{"compound": "C", "space_group": "#227", "system": "Mg substitutional complexed with the C self-interstitial, q = -1, point group C1, approximately Cs", "method": "r2SCAN", "average distance between the defect C atom and 2 neighboring C atoms [Å]": 1.533, "total spin moment m_spin [Bohr magnetons]": 1}